| Formula | Symmetry | Functional | Remark | net magnetic moment μ [μ_B/atom] |
|---|---|---|---|---|
| Ir3Ni8 | C2/m, monoclinic | r²SCAN | the magnetic order is undecided | 0.62 |